Crystal & System & Functional & Remark & ⁶⁷Zn C_Q [MHz] & Electric field gradient asymmetry parameter \\
\hline
amorphous InGaZnO₄ quenched at 3 K/ps & Zn atom (bonded to 5 O; 2.51 Å from the defect) at an O vacancy holding two H (charge +2; as one H on metal and a hydroxyl; the missing O was bonded to 1 In, 1 Ga and 1 Zn; nearest metals In at 2.0 Å, Ga at 2.0 Å, Zn at 2.5 Å, Zn at 2.9 Å and Ga at 2.9 Å) & r2SCAN & such values missed their lab check; a learned potential made the glass & 11.6 & 0.82 \\
a-In–Ga–Zn–O with cation ratio In:Ga:Zn = 1:1:4 & Zn atom (neighbours O at 1.88, 2.01 and 2.02 Å; H at 1.63 Å; nearest metal Zn at 2.72 Å; 1.63 Å from the defect) at an O vacancy holding one H (charge -1; as H on metal; the missing O was bonded to 1 Ga and 2 Zn; nearest metals Zn at 1.6 Å, Zn at 1.7 Å, Zn at 2.1 Å, Zn at 2.2 Å and Zn at 3.3 Å) & HSE06 on r²SCAN geometries & such values missed their lab check; a learned potential made the glass; it may ionize in a larger cell; metals trap two of the electrons, and in HSE06 such forms are almost never as stable as charge +1; includes a lasting rearrangement of the glass & 18.5 & 0.80 \\